First-principles data

We ran DFT-r2SCAN on Ga4InCuS8 (#111) and found that its crystal density is 3.964 g cm⁻³, its mean nearest-neighbour distance is 2.301 Å, its lattice parameter a is 5.215 Å, its lattice parameter c is 10.99 Å and its ⟨d⟩ from the S site to its 3 NNs is 2.330 Å.
We ran PET-OMAD-S (machine-learned potential) on B4PBiSb2 (#160) and found that its volume per atom is 16.7 Å³/atom.
When Al3AuLa2CaGe2 (#38) is calculated with AM05, the computed VBM–CBM gap is 0.00 eV.
We ran DFT-r2SCAN on Co3Hf5 (#123) and found that its crystal density is 12.73 g cm⁻³, its mean nearest-neighbour distance is 2.756 Å, its lattice parameter a is 3.179 Å, its lattice parameter c is 13.81 Å and its avg. 1NN shell distance (Co site) is 2.878 Å.
When Ga3AlS2Se4 (#8) is calculated with MACE-MPA-0 (machine-learned potential), the shear modulus (VRH average) is 10.75 GPa, the Hill-averaged Young's modulus is 28.36 GPa, the highest Gamma-point phonon wavenumber of the calculated cell is 446.2 cm^-1, the Ga2SSe2–Al2SSe2 mixing energy (I41md endmembers as reference) is 0.967 meV per atom, the VRH Poisson's ratio is 0.319 and the longitudinal wave velocity of the polycrystalline aggregate is 3.360 km s⁻¹.
We ran DFT (LDA) on Zr2Cd (I4/mmm) and found that its E_form is -0.17 eV/atom.
When NiRh2Sb (#139) is calculated with DFT-PBEsol, the volume per atom is 14.1 Å³/atom.
When CdCa3O4 (#221) is calculated with vdW-DF, the volume per atom is 14.5 Å³/atom.
We ran PBEsol+D3(BJ) on stibnite (diantimony trisulfide) and found that its computed VBM–CBM gap is 1.19 eV. Experiment gives it a band gap of 1.7 eV (orthorhombic, 300 K).
We ran DFT-r2SCAN on Ga5P2As2Sb (R3m) (remark: without LO-TO splitting) and found that its ω_max(Γ) is 371 cm^-1.
We ran DFT-HSE06 on modified spinel zinc orthosilicate and found that its computed E_g (direct) is 4.399 eV. When Zn2SiO4 (willemite, R-3) is measured, the band gap is 5.4 eV.
When Ca2YCu3 (P4/mmm) is calculated with DFT-HSE06, the D(E) averaged from about 0.2 eV below to about 0.2 eV above E_F is 0.596 states/eV per atom.
We ran BEEF-vdW on iron diboride (FeB2) (#166) and found that its computed VBM–CBM gap is 0.00 eV.
We ran PBEsol+D3(BJ) on OsLaNaH6 (#216) and found that its computed VBM–CBM gap is 2.44 eV.
We ran SOGGA11 on Zn3Rh6NbHf2 (#71) and found that its D(E) averaged from about 0.4 eV below to about 0.4 eV above E_F is 0.478 states/eV per atom.
When SnTiO (#156) is calculated with rVV10, the D(E) averaged from about 0.2 eV below to about 0.2 eV above E_F is 0.536 states/eV per atom and the average electron speed at the Fermi level is 3.728 10⁵ m/s.